Calculated properties

With DD-r²SCANH+SOC, we obtain for Mg3BeSeTeS2 (Cm, #8) (-0.8% uniaxial deformation along [010]) a computed band gap of 4.08 eV.